Simulation summary

With r²SCAN+rVV10, we obtain for the reaction O-H* + SiMe3(NMe2) → O-SiMe3* + HNMe2 (first ligand exchange) on a-Al₂O₃ with 7.2 OH/nm² (surface supercell of 1.11 nm²) (remark: this method missed its lab check on barriers; one patch of a glass that a learned potential made; the barrier may be largely the molecule's release from another site; the saddle may be that of another motion) a transition-state energy relative to the adsorbed state of 0.77 eV, a TS energy vs. separated reactants of -0.39 eV, a backward barrier from the adsorbed products of 1.30 eV and an overall reaction barrier, maximum energy rise from any state to a subsequent state, including product desorption of 0.77 eV.
Calculations on the reaction Si2H6(g) → SiH3* + SiH3* (dissociative adsorption) at two neighbouring top atoms (bare Si and bare Si) on otherwise H-covered Si(111) (1.15 nm² cell) with RPBE//r²SCAN+rVV10 (remark: r2SCAN+rVV10 missed its lab check on barriers) yield a transition-state energy relative to the adsorbed state of 0.70 eV, a TS energy vs. separated reactants of 0.97 eV, a barrier for the reverse reaction of 3.02 eV and a ΔE‡_overall, largest rise from any state to a subsequent one of 0.97 eV.
With rev-vdW-DF2//r²SCAN+rVV10, we obtain for the reaction N-H* + WOCl4 → N-WOCl3* + HCl on NH₂/NH-terminated amorphous Si₃N₄ (4.3 NH₂/nm², 4.3 NH/nm²) (supercell area of 1.16 nm²) (remark: r2SCAN+rVV10 missed its lab check on barriers; includes a surface proton's move; its edge-sharing tetrahedra may be unusually reactive; one patch of a glass that a learned potential made; the saddle may be that of another motion; the slab has a lower form) a ΔE‡ (from the adsorbed state) of 1.30 eV.
Calculations on the etch step (*O)3Hf(OH) + HCl(g) → (*O)3HfCl + H2O(g) (HCl replacing OH; Hf in place of the reacting Si atom) on α-cristobalite SiO₂ cut along the (101) plane and hydroxylated to 4.9 Q³ Si–OH groups per nm² (in-plane cell area of 1.63 nm²) with HSE06-D3(BJ)//r²SCAN+rVV10 (remark: r2SCAN+rVV10 missed its lab check on barriers; a higher saddle may lie on the way; the saddle covers only a later part of the step) yield an energy barrier measured from the path's initial state of 0.53 eV, an E_TS (relative to separated reactants) of -0.95 eV and an effective barrier (largest energy rise from an earlier to a later state along the pathway, including desorption) of 1.02 eV.